[r2SCAN+rVV10] rhombohedral AgScO2(01-12) on a cubic CaTe(100) substrate: work of separation = 0.734 J/m2, shortest film–substrate distance = 2.23 Å, interfacial dipole energy = -0.0792 eV
[r2SCAN+rVV10] orthorhombic PdSi(011) on an orthorhombic LaRh(010) substrate: work of separation = 2.60 J/m2, shortest film–substrate distance = 2.26 Å, Φ(PdSi) − Φ(LaRh) = 2.06 eV
[r2SCAN+rVV10 with HSE06 band edges] tetragonal BiOCl(001)/cubic GaP(100) heterojunction: VBO (BiOCl − GaP) = -3.18 eV, CBO (BiOCl − GaP) = -2.03 eV
[r2SCAN+rVV10 with HSE06 band edges] Fm-3m Au(111) on Pnma Ca2Sn(001) (remark: this method failed a lab check: a barrier's change between two metals on one substrate): Schottky barrier height for electrons = 0.542 eV, Schottky barrier height for holes = -0.163 eV
[r2SCAN+rVV10] tetragonal Pd4S(001) on a trigonal Ge2Sb2Te5(0001) substrate: shortest film–substrate distance = 2.58 Å, interfacial dipole energy = 0.329 eV
[r2SCAN+rVV10] cubic PbTe(110) on a tetragonal ZrO2(101) substrate, fit 3: work of separation = 0.622 J/m2, shortest film–substrate distance = 2.37 Å, interfacial dipole energy = -0.131 eV
[r2SCAN+rVV10] Sr3Al2P4 (C2/c, no. 15): adhesion energy per unit area on Ag(001) calculated with r2SCAN+rVV10 = 1.03 J/m2, interface energy with Ag(001) (r2SCAN+rVV10) = 0.93 J/m2, ratio of work of adhesion to work of cohesion for the interface with Ag(001) (DFT, r2SCAN+rVV10) = 0.41
[r2SCAN+rVV10 with HSE06 band edges] tetragonal Si3Ge(110) [diamond structure (100)]/tetragonal Cu2ZnSnS4(001) heterojunction, fit 3: VBO (Si3Ge − Cu2ZnSnS4) = 0.618 eV, CBO (Si3Ge − Cu2ZnSnS4) = 0.113 eV
[r2SCAN+rVV10] Pnma LaGaO3(001) on R-3m NaInS2(10-14), fit 2: work of separation = 0.835 J/m2, shortest film–substrate distance = 2.15 Å, interfacial dipole energy = -0.345 eV
[r²SCAN] Y3Cu4Si4 (Immm, no. 71), (1 2 1) surface: surface energy σ = 1.39 J/m2
[r²SCAN] CoZn3 (I4/mmm): G-modulus = 57 GPa, E-modulus = 150 GPa
[r2SCAN+rVV10 with HSE06 band edges] Fm-3m MgO(100) on Fd-3m MgRh2O4(110), fit 2: VBO (MgO − MgRh2O4) = -0.780 eV, CBO (MgO − MgRh2O4) = 2.80 eV